Calculated properties

According to HSE06+D3(BJ)//r2SCAN+rVV10, a lone Co adatom on H/Si(111) with every first-layer Si atom bearing one H (with any surface reaction taken into account) (remark: the same calculation in r2SCAN+rVV10 missed its lab check; an atom lies within the surface; it reacts with the surface, and a lower structure may well be missing) has a binding energy relative to the free atom (positive = bound) of 2.20 eV.